DFT results

| Compound | Symmetry | Method | Enthalpy of formation [eV atom⁻¹] |
|---|---|---|---|
| WRu2Ni | I4/mmm | DFT (LDA) | 0.02 |